compound & case & theory & remark & result \\
\hline
Co(0001) with no preadsorbed species & band of the skeletal bend at C bonded to two C, Co and N (mixed with the skeletal bend at CH bonded to two C and Co; the 2nd highest in wavenumber of 3 such; one mode per cell) at the reacting site after the step aniline → NHPh* + H* (aniline dissociates at a bond to H), 0.8 nm² cell & rev-vdW-DF2 & not checked against measurements; the product may have lower forms & infrared band strength per cell for out-of-plane polarisation 0.4 km/mol \\
Q³ α-cristobalite SiO2(101) surface (4.9 SiOH nm⁻²) & band of the Si-O stretch of OH bonded to Si (mixed with the bend of OH bonded to Si; motion of the slab's own bonds; 5 modes per cell) at the reacting site before the step O-SiMe3* + SiCl4 → O-SiCl3* + SiMe3Cl (earlier: SiMe3(NMe2) binds at O-H and loses NMe2 as HNMe2), 1.6 nm² cell & DFT (PBEsol) & not checked against measurements; rough, from few k-points & integrated IR absorption intensity per cell, summed over both in-plane polarisations 490 km/mol \\